Ba2IrGaN in P4/mmm, tetragonal
functional: BLYP
density of states within about 0.4 eV of the Fermi energy: 0.596 states/eV per atom

La2MnRh4Ge3 in P-4m2, tetragonal, neutral La-site vacancy (VLa), 30 atoms/cell
functional: HSE
remark: not the ground state
density of states within about 0.4 eV of the Fermi energy: 0.416 states/eV per atom
near-EF spin polarization: -4.90 %
cell spin magnetic moment: 12.86 μB
maximum spin magnetic moment on a single atom: 4.288 μB